DFT results

bare monoclinic HfO2(-111), I atom (bonded to Hf, and to Hf of the surface; I-Hf 2.95 Å, I-surface Hf 3.03 Å) of intact adsorbed HfI4, coverage 0.76 per nm² / PBEsol ΔSCF on r²SCAN+rVV10 geometries (remark: not checked against measurements) / I 3d5/2 binding energy shift relative to I bonded to Hf in gas-phase HfI4 -1.74 eV
the asymmetric 52° grain boundary (-8 -3 1)/(4 1 1) in θ-CuAl2 / DFT (r2SCAN) / interfacial excess volume per unit area 0.03 Å
aqueous cleavage of the Hf-O bond of Hf(OH)3-OAl(OH)2(H2O) (a cluster model of doped or mixed HfO2) by H3PO4, 1 M etchant, 3 more waters treated explicitly, bond from the metal to the incoming group forms first / PBE0-D3(BJ)/SMD//B3LYP-D4 (remark: this method missed its lab check; includes the metal's uptake of water; the metal may hold too few waters; forms with a further bridge, which can be much lower, were left out) / Gibbs free energy of the reactant complex relative to the separated reactants at 25 °C -86.5 kJ mol⁻¹ / activation free energy from the separated reactants to the first transition state (Hf–O bond formation) at 25 °C -56.4 kJ mol⁻¹ / ΔG(separated reactants → intermediate) at 25 °C, with the bond still intact and a new ligand other than water on the metal -111.9 kJ mol⁻¹ / ΔG(isolated reactants → transition state 2) for cleavage of the Hf–O bond at 25 °C -72.3 kJ mol⁻¹ / relative Gibbs energy of the post-reaction complex (25 °C, separated reactants as zero) -114.5 kJ mol⁻¹
Mo (molybdenum) in Im-3m, ordered alloy with copper at a site fraction x = 1/16 on the molybdenum sublattice, charge-neutral Mo15Cu cell with Pm-3m symmetry, uniaxial tensile loading along [100], all other stress components relaxed to zero / DFT-PBEsol / tensile stress (true) at 1% extension 3.22 GPa / tensile stress (true) at 2.5% extension 7.68 GPa / tensile stress (true) at 5% extension 14.3 GPa / tensile stress (true) at 7.5% extension 19.5 GPa / tensile stress (true) at 10% extension 22.9 GPa / tensile stress (true) at 11.2% extension 23.7 GPa
polar Pca2_1 HfO2(111) slab between the (0001) faces of two ruthenium electrodes shorted together, 6 cation planes thick, hcp Ru strained to fit the film, abrupt single-domain model, polarization counted from cubic fluorite, with 1/2 F added for each outermost cation at its top interface / PBEsol on r²SCAN+rVV10 geometries (remark: not checked against measurements) / interface-averaged electron Schottky barrier in the up-polarized state minus that in the down-polarized state -0.24 eV / energy asymmetry between the polar states, E(Pup) − E(P_down) -0.31 J/m2
beta-silicon carbide, tungsten atom occupying a silicon lattice site, N↑ − N↓ equivalent to 1 μB at q = +1 and 2 μB at q = 0 / hybrid DFT (HSE06) (remark: from an extrapolated curve; such barriers missed their lab check, and real ones can be far lower) / classical h⁺ capture barrier (CCD curve crossing, q_initial = 0) 1.66 eV
F_O defect in a-In-Zn-O (In/Zn = 1/2), O site, first shell in the undefected cell: 2 Zn at 1.95, 2.03 Å + 2 In at 2.12, 2.51 Å / hybrid DFT (HSE06) (remark: a learned potential made the glass; not checked against measurements; one site in one model) / Fermi level, counted upwards from the conduction band minimum, at which the ion takes two electrons and parts into a neutral O vacancy and a distant ion (charge +1) 0.63 eV
interstitial H in amorphous In-Ti oxide (In:Ti = 5:1), Fermi level at the conduction band minimum, against ½H2 / HISS (remark: a learned potential made the glass; not checked against measurements; single trapped electrons weren't searched, and may be lower in hybrids) / σ of the defect formation energy E^f over all sampled sites for q = +1 0.30 eV / site-to-site spread (1σ) in the formation energy of the -1 state with only the hydride counted for the -1 state 0.31 eV
the gas-phase ion-pair formation e⁻ + Y(vinyl)3 → Y(vinyl)2⁺ + C2H3⁻ + e⁻ / r²SCAN-D4//ωB97X-D3(BJ) (remark: not checked against measurements) / thermochemical threshold at 0 K 8.10 eV
amorphous Ga-Zn oxide (Ga:Zn = 1:1), Zn atom (neighbours O at 1.95, 1.99, 2.11 and 2.26 Å; nearest metal Ga at 3.04 Å; 3.37 Å from the defect) at an O vacancy (charge +2; the missing O was bonded to 2 Ga and 2 Zn; nearest metals Ga at 1.8 Å, Ga at 2.0 Å, Zn at 2.1 Å, Zn at 2.6 Å and Zn at 3.4 Å) / r²SCAN ΔSCF (remark: not checked against measurements; a learned potential made the glass; without the cell's charged background, about 0.2 eV higher per unit of positive charge) / core-electron binding energy shift ΔCEBE of Zn 2p from the Zn mean in the defect-free film 0.80 eV
2×1-reconstructed (100) face of silicon with one hydrogen atom chemisorbed on every dimer atom, band of the antisymmetric C-H stretch of CH3 bonded to C (2 modes per cell) at the reacting site after the step Si-H* + Ru(EtCp)(dmpd) → Si-Ru(EtCp)* + Hdmpd (dmpd = 2,4-dimethylpentadienyl), supercell cross-section 1.2 nm² / rev-vdW-DF2 (remark: the product may have lower forms) / average length of the stretching bonds 1.102 Å
GaN(10-10), with one NH2 on each top Ga and one H on each top N, reaction NH2* + MeOH → OMe* + NH3 (surface group's replacement), 0.99 nm² cell / r²SCAN+rVV10 / length of the newly formed Ga–O bond in the product 1.85 Å